Calculated properties

*CH2CHCHCH → *CH2CHCCH + *H over Ru(10-15) by rev-vdW-DF2 => C-H bond length in the transition state (breaking bond) 1.56 Å, magnitude of the TS imaginary frequency with the slab atoms held fixed 836 cm⁻¹, net Bader charge of the adsorbate at the transition state -0.78 e, zero-point energy contribution to the forward activation barrier -0.10 eV